Calculated properties

When a sheet of As2Se3 [C2/m] (2 layers) is calculated with HSE06@PBE, the theoretical smallest direct gap is 1.263 eV. In experiments on bulk As2Se3 (phase not stated), the smallest direct gap is 2.2 eV (single crystal, optical absorption and photoconduction).
When a neutral palladium vacancy (V_Pd) (site 5 of 5) in ZrPd₁₄In [P4/mmm] (32-atom cell, μi = μi(pure element)) is calculated with r2SCAN+SOC (remark: doubtful: it includes the strain energy of another functional's geometry), the defect formation enthalpy ΔHf is 1.38 eV.
When ordered Mg₀.₅Zn₀.₅Se₀.₅Te₀.₅ [R3m] is calculated with HISS, the theoretical widest gap in the density of states around EF is 2.870 eV and the theoretical HOMO-LUMO gap is 2.870 eV.
When BaSeP₂O₈ [C2/m] is calculated with SevenNet-0 (machine-learned potential), the mean atomic volume is 14.4 Å³ per atom.
We ran optB88-vdW on a neutral sulfur-on-selenium antisite (S_Se) in ordered ZnS₀.₅Se₀.₂₅Te₀.₂₅ [I-4] (32-site supercell) and found that its theoretical widest gap in the density of states around EF is 1.620 eV and its theoretical HOMO-LUMO gap is 1.620 eV.
We ran r2SCAN on Ag9In5 [P3m1] (remark: doubtful) and found that its density of electronic states g(E) within roughly 0.4 eV on either side of the Fermi level is 0.303 states/eV per atom.
We ran WC on the (100) surface plane of TiPtAuCu [I-4m2] (11.7 Å thin film) (remark: doubtful) and found that its density of electronic states g(E) within roughly 0.2 eV on either side of the Fermi level is 0.770 states/eV per atom.
We ran rev-vdW-DF2 on Mo substituting for Nb (next to 1 C and 4 N) in AlNbCN [P3m1] (1 in 12) and found that its density of electronic states g(E) within roughly 0.4 eV on either side of the Fermi level is 0.175 states/eV per atom.
We ran PBEsol on the (100) surface plane of FeAlO₄ [I4₁md] (9.3 Å thin film) (remark: not the ground state) and found that its ⟨dNN⟩ is 1.796 Å, its vertical distance between the film's topmost and bottommost nuclei is 8.634 Å and its shortest interatomic distance is 1.695 Å.
We ran PBEsol on sulfur substituting for nitrogen (S_N) in Hf₄BN₂ [Cmcm] (1-in-12 replacement) (remark: doubtful: two programs disagree under PBEsol) and found that its substitution energy E_sub is 1.86 eV.
When the (110) surface plane of Mg₃Y₂ [P4/mmm] (7.9 Å thin film) is calculated with r2SCAN+D3(BJ)-ATM, the theoretical bandgap is 0.00 eV.
We ran r2SCAN+D3(BJ) on phosphorus substituting for selenium (P_Se) (site 5 of 5) in ordered Ga₀.₆₂₅Al₀.₃₇₅Te₀.₃₇₅Se₀.₆₂₅ [P3m1] (1-in-15 replacement) and found that its substitution energy E_sub is 1.52 eV.
We ran r2SCAN on the (100) surface plane of Ba₂SrFeO₆ [I4/m] (5.9 Å thin film) and found that its theoretical bandgap is 0.71 eV.
When CsTlK₂S₂ [Pmn2₁] is calculated with HSE06 (remark: doubtful: it includes the strain energy of another functional's geometry), the enthalpy of mixing ΔH_mix from the Pnma end members CsKS and TlKS is 7.452 meV per atom.
When Pb substituting for In in MgPd3In3 [R-3m] (1 in 12) is calculated with r2SCAN+SOC (remark: doubtful: it includes the strain energy of another functional's geometry), the substitution energy E_sub is 0.88 eV.
We ran LDA on lead substituting for niobium (Pb_Nb) in 1T-niobium diselenide (11.1% Pb doping) (remark: doubtful: a reported test of magnetic order or of stability may not show what is said of it) and found that its density of electronic states g(E) within roughly 0.4 eV on either side of the Fermi level is 0.442 states/eV per atom.
When a neutral lithium interstitial (Liᵢ) in TiSn₃S₆Se₂ [P3m1] (36-atom cell, μi = μi(pure element)) is calculated with r2SCAN+D3(BJ) (remark: doubtful), the defect formation enthalpy ΔHf is -2.14 eV.
We ran r2SCAN on the (10-11) surface plane of Ti₃Nb₂Al₂ [R-3m] (7.6 Å thin film) and found that its density of electronic states g(E) within roughly 0.2 eV on either side of the Fermi level is 1.248 states/eV per atom.
We ran PBEsol on Pd3AuBi6Sb2 [R-3] and found that its ΔEf is -0.20 eV atom⁻¹.
We ran PBEsol on the (110) surface plane of Mg₄AgGa₅ [P4/mmm] (6.3 Å thin film) and found that its vacuum work function is 3.97 eV.
When Pb substituting for Sb in half-Heusler LuPtSb [F-43m] (1 in 8) is calculated with LDA (remark: doubtful: it includes the strain energy of another functional's geometry), the substitution energy E_sub is 0.98 eV.
We ran HISS on LiBaP [P-6m2] and found that its theoretical bandgap is 1.60 eV.
When a sheet of TiVSn2S8 [P2/m] (1 layer) is calculated with HSE06+D3(BJ) (remark: doubtful), the theoretical bandgap is 0.86 eV.
When CaVAs2O8 [C2/m] is calculated with PBEsol, the mean atomic volume is 12.7 Å³ per atom.
When the (10-10) surface plane of Zr₂Ga [P6₃/mmc] (4.2 Å thin film) is calculated with HSE06 (remark: doubtful: it includes the strain energy of another functional's geometry), the surface energy σ is 2.04 J/m².
We ran PET-OMAD-S (machine-learned potential) on LiAl₅S₄Se₄ [P-42m] and found that its c44 is 24.98 GPa, its ω_max(Γ) of the simulation cell is 476.0 cm^-1, its VRH Poisson's ratio is 0.234, its longitudinal acoustic velocity (polycrystalline average) is 4.734 km/s, its polycrystalline shear wave velocity is 2.789 km/s and its Debye temperature ΘD from the average sound velocity is 327.3 K.
When N substituting for O (next to 1 Hf and 2 V) in V4HfTiO10 [Amm2] (1 in 30) is calculated with PBEsol, the substitution energy E_sub is 2.61 eV.
We ran r2SCAN+SOC on the (100) surface of PtAg3 [I4/mmm] (4.0 Å film) and found that its theoretical bandgap is 0.00 eV.
We ran PBEsol on ScAsTe [P4/nmm] (remark: without LO-TO splitting) and found that its top zone-centre optical mode is 232 cm^-1.
We ran HISS+SOC on the (100) surface of Co2ZrGe2 [I4/mmm] (5.7 Å film) (remark: doubtful: the cells may be in different spin or electronic states, so their differences needn't come from the stated change) and found that its density of electronic states g(E) within roughly 0.2 eV on either side of the Fermi level is 0.511 states/eV per atom.
When As substituting for Si in BaSi2 [P4332] (1 in 16) is calculated with HSEsol (remark: doubtful), the cell spin magnetic moment is 0.500 Bohr magnetons and the largest local magnetic moment (spin contribution) is 0.026 Bohr magnetons.
We ran PBEsol on the (11-20) surface plane of ordered Cd₀.₈Hg₀.₂S₀.₄Se₀.₆ [R3m] (8.5 Å thin film) and found that its electron affinity (EA) is 4.46 eV.